Computed values

1. beta-CsBiS2 (P2_1/c, monoclinic): r²SCAN+rVV10 ρ_calc 5.07 g/cc, E_hull (compound itself excluded from the hull) 30 meV atom⁻¹, E_coh 3.27 eV/atom